Simulation summary

[DFT (r2SCAN)] 4H-carborundum, complex formed by a Sc-for-Si substitution and an As-for-Si substitution (ScSi–AsSi), at the h site of Si and the k site of Si, spin moment 1 μB in charge state +1 and 0 μB in charge state 0 (remark: one charge would lose its carrier to a band; this method missed its lab check): charge-state transition level (+1/0) referenced to the VBM = -0.04 eV, charge-state transition level (+1/0) under the CBM = 2.65 eV
[r2SCAN+rVV10 with HSE06 band edges] ordered Ga0.5Al0.5Sb (space group P-4m2), Ag-for-Ga substitution (AgGa), ordered alloy (remark: spin-orbit coupling matters here, and is left out; less sure for a partly filled d or f shell): charge-state transition level (−1/−2) referenced to the VBM = 0.44 eV, charge-state transition level (−1/−2) under the CBM = 0.65 eV
[DD-r2SCAN] wurtzite AlN (space group P63mc), As on N's site, net spin 1 μB at charge +1 and 0 μB at charge 0: charge-state transition level (+1/0) referenced to the VBM = 1.70 eV, charge-state transition level (+1/0) under the CBM = 4.95 eV
[hybrid DFT (HSE06)] rhombohedral barium metatitanate, Au-for-Ba substitution (AuBa) (remark: spin-orbit coupling matters here, and is left out; less sure for a partly filled d or f shell; a charge may not be stable; the carriers may be the host's own; the host's gap is unsure): charge-state transition level (+3/+1) referenced to the VBM = 0.07 eV, charge-state transition level (+3/+1) under the CBM = 4.08 eV
[DD-RSH-CAM] ordered AlSb0.125As0.875 (space group F-43m), Br-for-Sb substitution (BrSb), ordered alloy (remark: a less sure level; may be too deep; a charge may not be stable): charge-state transition level (+2/+1) referenced to the VBM = 1.40 eV, charge-state transition level (+2/+1) under the CBM = 0.39 eV, charge-state transition level (+1/0) referenced to the VBM = 1.44 eV, charge-state transition level (+1/0) under the CBM = 0.35 eV
[DFT (r2SCAN)] beta-Si3N4 (space group P63/m), Ge on Si's site next to Ge on Si's site, net spin 1 μB at charge -1 and 0 μB at charge -2, in a metastable form at charge -1 (remark: it has rearranged away from the named sites; one charge is never the lowest (negative U); this method missed its lab check): charge-state transition level (−1/−2) referenced to the VBM = 2.54 eV, charge-state transition level (−1/−2) under the CBM = 2.45 eV
[DD-RSH-CAM] α-beryllium monoxide, Au interstitial (Au_{i}) (remark: a lower state may be missing; spin-orbit coupling matters here, and is left out; the carriers may be the host's own; less sure for a partly filled d or f shell; the host's gap may be too wide; this method missed its lab check): charge-state transition level (+3/+2) referenced to the VBM = 2.18 eV, charge-state transition level (+3/+2) under the CBM = 9.49 eV, charge-state transition level (+2/+1) referenced to the VBM = 2.99 eV, charge-state transition level (+2/+1) under the CBM = 8.67 eV
[HISS] monoclinic zirconium(IV) oxide, Be-for-Zr substitution (BeZr), total magnetic moment 0 μB for q = 0 and 1 μB for q = -1, metastable configuration at q = 0 (remark: it has rearranged away from the named sites; the same atoms are lower as another defect; one charge is never the lowest (negative U); this method missed its lab check): charge-state transition level (0/−1) referenced to the VBM = 1.86 eV, charge-state transition level (0/−1) under the CBM = 4.28 eV
[HISS] beta-gallium sesquioxide (space group C2/m), Sr-for-Ga substitution (SrGa), Ga site type: 6 × O at mean 2.00 Å, spin polarization 1 μB at q = 0 and 0 μB at q = -1 (remark: the same atoms are lower as another defect; this method missed its lab check): charge-state transition level (0/−1) referenced to the VBM = 1.45 eV, charge-state transition level (0/−1) under the CBM = 3.94 eV
[dielectric-dependent range-separated hybrid r2SCAN] As on Se's site in free-standing monolayer 1T-SnSe2 (remark: the same atoms are lower as another defect; one charge is never the lowest in HSE06 (negative U); such values missed their lab check): charge-state transition level (+1/0) referenced to the VBM = 1.36 eV, charge-state transition level (+1/0) under the CBM = 1.00 eV, (+1/0) charge transition level relative to the vacuum level = -5.68 eV
[hybrid DFT (HSE06)] m-hafnium(IV) oxide, complex formed by the N interstitial and a Sn-for-Hf substitution (N_{i}–Sn_{Hf}), global-minimum configuration found for each charge state (remark: not checked against measurements): charge-state transition level (0/−1) referenced to the VBM = 2.52 eV, pressure coefficient of the (0/-1) transition level relative to the valence band maximum = 5 meV/GPa, pressure coefficient of the energy separation from the (0/-1) level up to the CBM = -5 meV/GPa
[hybrid DFT (HSE06)] B4C (tetraboron carbide) (space group Cm), Pd interstitial (Pd_{i}) (remark: a lower state may be missing; less sure for a partly filled d or f shell; a charge may not be stable; the host's gap may be too narrow; this method missed its lab check): charge-state transition level (+2/+1) referenced to the VBM = 0.16 eV, charge-state transition level (+2/+1) under the CBM = 3.65 eV
[G0W0@r2SCAN + r2SCAN relaxation energies] ordered Mg0.25Zn0.75Se (space group P-43m), Ti interstitial (Ti_{i}), ordered alloy (remark: a lower state may be missing; less sure for a partly filled d or f shell; a charge may not be stable; an unsure finite-size correction; the host's gap may be too narrow; not converged with the cell's size; not checked against measurements): charge-state transition level (+4/+3) referenced to the VBM = 0.53 eV
[rev-vdW-DF2] Cr adatom defect in free-standing monolayer InSe (remark: such values missed their lab check): charge-state transition level (+2/+1) referenced to the VBM = -0.46 eV, charge-state transition level (+2/+1) under the CBM = 1.92 eV, (+2/+1) charge transition level relative to the vacuum level = -6.62 eV, charge-state transition level (+1/0) referenced to the VBM = 0.87 eV, charge-state transition level (+1/0) under the CBM = 0.59 eV, (+1/0) charge transition level relative to the vacuum level = -5.29 eV
[DD-PBE0 on r2SCAN geometries] interstitial In in amorphous La2O3, energetically preferred site of each cell, arithmetic mean over cells (remark: not checked against measurements; a learned potential made the glass; charge or spin leaves the guest in some cells; this method may prefer other sites): charge-state transition level (+1/0) referenced to the VBM = 4.01 eV
[r2SCAN with HSE06 band edges] ordered Mg0.5Zn0.5O (space group Pmc21), Mo interstitial (Mo_{i}), ordered alloy (remark: a lower state may be missing; less sure for a partly filled d or f shell; an unsure finite-size correction; a charge may not be stable; the host's gap may be too narrow): charge-state transition level (+3/+2) referenced to the VBM = 1.91 eV, charge-state transition level (+3/+2) under the CBM = 1.96 eV
[DD-r2SCAN] Ge (germanium), complex formed by a substitutional Bi atom and a substitutional Bi atom (BiGe–BiGe), global-minimum configuration found for each charge state (remark: the pair may not be bound): charge-state transition level (+2/0) referenced to the VBM = 0.38 eV, pressure coefficient of the (+2/0) transition level relative to the valence band maximum = -11 meV/GPa, pressure coefficient of the energy separation from the (+2/0) level up to the CBM = 59 meV/GPa
[hybrid DFT (HSE06)] C (space group Fd-3m), Ir on C's site, net spin 1 μB at charge 0 and 0 μB at charge -1: charge-state transition level (0/−1) referenced to the VBM = 4.30 eV, charge-state transition level (0/−1) under the CBM = 0.99 eV
[DD-RSH-CAM] CuAu-ordered GaAlAs2 (space group P-4m2), interstitial Mn, an ordered alloy (remark: a lower state may be missing; a less sure level; may be too deep; less sure for a partly filled d or f shell; this method missed its lab check): charge-state transition level (+1/0) referenced to the VBM = 1.97 eV, charge-state transition level (+1/0) under the CBM = 0.05 eV
[DFT (r2SCAN)] bixbyite In2O3 (space group Ia-3), N on O's site next to W on In's site, in its lowest form at each charge (remark: the pair may not be bound; one charge would lose its carrier to a band; not checked against measurements): charge-state transition level (+4/+2) referenced to the VBM = -0.26 eV, pressure coefficient of the (+4/+2) transition level relative to the valence band maximum = -32 meV/GPa, pressure coefficient of the energy separation from the (+4/+2) level up to the CBM = 66 meV/GPa
[hybrid DFT (HSE06)] zinc-blende Si0.5Ge0.5 (space group F-43m), Cu-for-Si substitution (CuSi), alloy with ordered site occupancy, spin-only moment 1 μ_B at charge state -2, 0 μ_B at charge state -3: charge-state transition level (−2/−3) referenced to the VBM = 1.04 eV, charge-state transition level (−2/−3) under the CBM = 0.06 eV
[DFT (r2SCAN)] an extra Mn atom in amorphous HfSiO4, mean over cells' lowest sites (remark: not checked against measurements; a learned potential made the glass): charge-state transition level (+3/+2) referenced to the VBM = 0.66 eV, charge-state transition level (+2/0) referenced to the VBM = 3.38 eV
[hybrid DFT (HSE06)] ordered In0.5Al0.5P (space group P-4m2), Mo interstitial (Mo_{i}) (remark: a lower state may be missing; less sure for a partly filled d or f shell; this method missed its lab check): charge-state transition level (+2/+1) referenced to the VBM = 0.63 eV, charge-state transition level (+2/+1) under the CBM = 1.63 eV, charge-state transition level (+1/0) referenced to the VBM = 1.19 eV, charge-state transition level (+1/0) under the CBM = 1.08 eV
[r2SCAN+rVV10 with HSE06 band edges] ordered Mg0.5Zn0.5Se (space group P-4m2), Nb-for-Zn substitution (NbZn), ordered alloy (remark: less sure for a partly filled d or f shell; a charge may not be stable; an unsure finite-size correction; the host's gap may be too narrow): charge-state transition level (+3/+2) referenced to the VBM = 0.22 eV, charge-state transition level (+3/+2) under the CBM = 2.72 eV
[HSEsol] α-aluminum(III) oxide, Sc-for-Al substitution (ScAl), global-minimum configuration found for each charge state (remark: not checked against measurements): charge-state transition level (+1/0) referenced to the VBM = 0.12 eV, pressure coefficient of the (+1/0) transition level relative to the valence band maximum = -10 meV/GPa, pressure coefficient of the energy separation from the (+1/0) level up to the CBM = 60 meV/GPa
[DD-r2SCAN] GaN (gallium mononitride), complex formed by a Mn-for-Ga substitution and a Li-for-Ga substitution (MnGa–LiGa), global-minimum configuration found for each charge state (remark: not checked against measurements): charge-state transition level (−1/−2) referenced to the VBM = 2.03 eV, pressure coefficient of the (-1/-2) transition level relative to the valence band maximum = 18 meV/GPa, pressure coefficient of the energy separation from the (-1/-2) level up to the CBM = 20 meV/GPa
[hybrid DFT (HSE06)] cassiterite (tin(IV) oxide), complex formed by an O monovacancy and a Zn-for-Sn substitution (VO–ZnSn), global-minimum configuration found for each charge state (remark: not checked against measurements): charge-state transition level (+1/0) referenced to the VBM = 0.69 eV, pressure coefficient of the (+1/0) transition level relative to the valence band maximum = -7 meV/GPa, pressure coefficient of the energy separation from the (+1/0) level up to the CBM = 62 meV/GPa
[DD-r2SCAN] GaP (gallium monophosphide), Hf-for-Ga substitution (HfGa), global-minimum configuration found for each charge state (remark: not checked against measurements): charge-state transition level (0/−1) referenced to the VBM = 2.09 eV, pressure coefficient of the (0/-1) transition level relative to the valence band maximum = -5 meV/GPa, pressure coefficient of the energy separation from the (0/-1) level up to the CBM = -13 meV/GPa
[HISS] InGaZnO4 (indium gallium zinc oxide) (space group P2/m), complex formed by antisite Zn on the Ga sublattice and a N-for-O substitution (ZnGa–NO), cations ordered, O site, first shell of 2 Ga + 2 Zn with mean distance 1.99 Å, m_tot = 2 μB at q = 0 and 1 μB at q = -1, metastable (not lowest-energy) state at q = -1 (remark: one charge is never the lowest (negative U); the pair isn't bound at some charges; this method missed its lab check): charge-state transition level (0/−1) referenced to the VBM = 1.76 eV, charge-state transition level (0/−1) under the CBM = 2.28 eV
[HISS] ordered Hf0.5Zr0.5O2 (space group Pc), O self-interstitial (O_{i}), total magnetic moment 1 μB for q = -1 and 0 μB for q = -2 (remark: one charge is never the lowest (negative U); this method missed its lab check): charge-state transition level (−1/−2) referenced to the VBM = 2.23 eV, charge-state transition level (−1/−2) under the CBM = 4.26 eV
[HISS] MgO (magnesium monoxide), Cu-for-Mg substitution (CuMg), total magnetic moment 1 μB for q = 0 and 0 μB for q = -1 (remark: this method missed its lab check): charge-state transition level (0/−1) referenced to the VBM = 4.38 eV, charge-state transition level (0/−1) under the CBM = 3.43 eV
[DD-RSH-CAM] GaSb (gallium(III) antimonide), Au-for-Ga substitution (AuGa) (remark: an unsure finite-size correction; spin-orbit coupling matters here, and is left out; may be too deep; less sure for a partly filled d or f shell): charge-state transition level (0/−1) referenced to the VBM = 0.29 eV, charge-state transition level (0/−1) under the CBM = 0.72 eV, charge-state transition level (−1/−2) referenced to the VBM = 0.53 eV, charge-state transition level (−1/−2) under the CBM = 0.48 eV